Simulation summary

Calculations on monoclinic Nd3TlCs2Te6 (C2/m) with hybrid DFT (HSE06) (remark: 4f levels left out) yield a computed minimum direct energy gap of 2.35 eV.
Calculations on orthorhombic Ga2Se5 (P2_12_12) with hybrid DFT (HSE06) yield a computed minimum direct energy gap of 1.90 eV and a computed band gap including spin-orbit coupling of 1.87 eV.
With r²SCAN+U, we obtain for cubic Al4Cu3NdO12 (Im-3) (remark: 4f levels left out) a computed minimum direct energy gap of 1.60 eV.
In experiments on WS2 (P63/mmc), the smallest direct gap is 1.98 eV (300 K, A exciton transition energy, exciton binding not added) and the density is 7.5 g/cm³ (tungstenite, hexagonal, 283 K). With HSE06+D3, we obtain for hexagonal WS2 (P6_3/mmc) a computed minimum direct energy gap of 2.40 eV and a D_calc of 8.19 g/cc.
With hybrid DFT (HSE06), we obtain for triclinic VCuCs2Te3S (P-1) a computed minimum direct energy gap of 1.56 eV and a computed band gap including spin-orbit coupling of 1.49 eV.
Calculations on KInOS (I212121) with DFT (r2SCAN) yield a computed minimum direct energy gap of 2.33 eV.
Calculations on tetragonal VNbO4 (I4_1md) with hybrid DFT (HSE06) yield a computed minimum direct energy gap of 2.37 eV.
With hybrid DFT (HSE06), we obtain for Ge3P4 (P-43m) a computed minimum direct energy gap of 0.82 eV, a D_calc of 3.99 g/cc and a ΔE vs. competing phases of 54 meV per atom.